First-principles data

Compound, Functional, Remark, Height of Ge above the clean surface's top atoms [Å], Displacement of Ge from the lattice site [Å], Distance from Ge to the nearest Ti [Å], Bader charge of Ge [e], Largest displacement of a host atom [Å]
Ge in place of one Ti atom 4.5 Å below the Ti(0001) surface, rev-vdW-DF2, "magnetic, but relaxed without spin", -4.51, 0.02, 2.79, -1.67, 0.22